Calculated properties

Q: What does GFN1-xTB (tight binding) give for AlGa3NAs3 (space group Cm)?
A: The energy relative to the composition-weighted average of Ga₄NAs₃ and Al₄NAs₃ in their I4̄2m forms is -30.28 meV/atom.